ordered AlTe$_{0.5}$Se$_{0.5}$ (P3m1), germanium atom occupying an aluminum lattice site ($\mathrm{Ge_{Al}}$) (site 2 of 4), 1 in every 16 substituted by rev-vdW-DF2 (remark: doubtful) -> substitution energy E$_{sub}$ 1.6 eV
ordered Hf$_{0.5}$Zr$_{0.5}$Ir$_{3}$ (P4/mmm), vanadium atom occupying a zirconium lattice site, 1 in every 4 substituted by DFT (r2SCAN) -> substitution energy E$_{sub}$ 1.1 eV
Ti$_{6}$Na$_{2}$O$_{13}$ (C2/m), cadmium atom occupying a sodium lattice site ($\mathrm{Cd_{Na}}$), 1 in every 4 substituted by DFT (r2SCAN) -> lattice parameter a 14.97 angstrom, b-axis length 3.725 angstrom, c-axis lattice parameter 9.262 angstrom, average distance from the dopant site to its 4 nearest neighbors 2.285 angstrom, lattice volume change on a per-atom basis -0.275 %
GaSnTe (C2/m) by rVV10 -> mean density of states in a window of roughly ±0.4 eV centred on E$_{F}$ 0.182 states/eV per atom, polycrystalline shear modulus in the Voigt-Reuss-Hill approximation 12.64 GPa, polycrystalline Young's modulus (Hill) 32.89 GPa, Poisson's ratio (Voigt–Reuss–Hill average) 0.301